First-principles data

formula, case, theory, remark, net s spin on the atom (in its PAW sphere) [electrons], net p spin on the atom (in its PAW sphere) [electrons]
amorphous InGaZnO4 of low density (5.24 g/cm³), "O atom (neighbours Zn at 1.99 Å (which has 4 O), In at 2.14 Å (4 O), In at 2.16 Å (4 O), In at 2.38 Å (6 O); 2.74 Å from the defect) at an O vacancy (charge +1; the missing O was bonded to 2 In and 2 Zn; nearest metals In at 2.2 Å, Zn at 2.4 Å, In at 2.5 Å, Zn at 2.6 Å and Ga at 3.7 Å)", LAK on r2SCAN geometries, a learned potential made the glass; this form is never the stable one in HSE06, 0.007, 0.046